DFT results

According to PBE+D3(BJ), ordered In0.5Ga0.5Se [P-3m1] has a conduction-band effective mass of 0.08 m_e.
According to GGA-PBEsol, InZnSiN3 [Cc] has a conduction-band effective mass of 0.23 m_e.